We ran DFT-PBEsol on MgTlO6I (P312) (remark: doubtful) and found that its mean electronic relative permittivity is 5.864 and its long-wavelength refractive index (mean over directions) is 2.421.